First-principles data

formula  symmetry  case  method  remark  result
wurtzite GaN  P63mc  interstitial Ti, charge +1, spin 3/2, about C3v symmetry, nucleus: Ga with 4 N at 1.95 to 1.96 Å, 3.8 Å from the atom with the most spin, mean of 3 alike  DD-PBE0 on HSE06 geometries  the ground state is unsure  ⁶⁹Ga quadrupole coupling constant -2.30 MHz; site spin magnetisation (Voronoi-cell integration) 0.010 electrons
β-gallium(III) oxide  -  Na-on-Ga substitution (Na$_{Ga}$), charge -1, spin 1/2, on the Ga site with 6 O at a mean 2.00 Å, about C1 symmetry, nucleus: Ga with 6 O at 1.94 to 2.07 Å, 4.45 Å from the atom with the most spin  PBEsol on HSE06 geometries  -  ⁶⁹Ga quadrupole coupling constant 11.7 MHz; site spin magnetisation (Voronoi-cell integration) 0.001 electrons
IGZO  P2/m  Zn–Al defect pair (Zn$_{Ga}$–Al$_{Ga}$), Ga and Zn ordered in rows, charge 0, spin 1/2, about Cs symmetry, nucleus: Ga with 5 O at 1.88 to 2.19 Å, 4.06 Å from the atom with the most spin, mean of 2 alike  PBEsol on HSE06 geometries  -  ⁶⁹Ga quadrupole coupling constant 10.3 MHz; site spin magnetisation (Voronoi-cell integration) 0.000 electrons
wurtzite zinc(II) oxide  P6$_3$mc  vacancy–Ga defect pair (Va$_{Zn}$–Ga$_{Zn}$), charge 0, spin 1/2, about C1 symmetry, nucleus: Ga with 4 O at 1.80 to 1.90 Å, part of the defect, 4.77 Å from the atom with the most spin  DFT-HSE06  -  ⁶⁹Ga quadrupole coupling constant -21.8 MHz; nuclear quadrupole coupling asymmetry η 0.55; site spin magnetisation (Voronoi-cell integration) 0.000 electrons